Computed values

We ran r2SCAN meta-GGA on Mg2PtAg2Pd in Pm and found that its volume per atom is 16.4 Å3/atom. We ran BEEF-vdW on Pb substituting for Ag in Co2AgS4 in I41/amd (1 in 4) and found that its density of electronic states g(E) within roughly 0.4 eV on either side of the Fermi level is 0.439 states/eV per atom. We ran HSE06 hybrid DFT on titanium-site rhenium (Re_Ti) in ecandrewsite (zinc metatitanate) (1 out of 8) (remark: doubtful: differences from other cells or methods may come from unequal k-meshes, smearings or other settings) and found that its maximum site-projected spin moment is 1.703 μ_B. When the (0001) rhombohedral Mg4PdAu2 surface in R-3m, no. 166 (14.6-Å-thick slab) is calculated with r2SCAN+SOC, the theoretical band-gap energy is 0.00 eV. We ran r2SCAN meta-GGA on monoclinic CoPd2NiGe8 in C2, no. 5 and found that its volume per atom is 15.9 Å3/atom. When the (100) surface of CsHSe in P21/m (9.5 Å film) is calculated with MACE-MPA-0 (machine-learned potential), the specific surface energy is 0.21 J m-2. We ran HSE06 hybrid DFT on the (10-10) hexagonal Sc3Ir2In3 surface in P-62m, no. 189 (19.2-Å-thick slab) (remark: doubtful) and found that its density of electronic states g(E) within roughly 0.2 eV on either side of the Fermi level is 0.462 states/eV per atom. We ran r2SCAN+rVV10 on silicon-site iron (Fe_Si) in tetragonal silicon disulfide (1 out of 8) and found that its M_tot per cell is 4 μ_B and its maximum site-projected spin moment is 3.168 μ_B.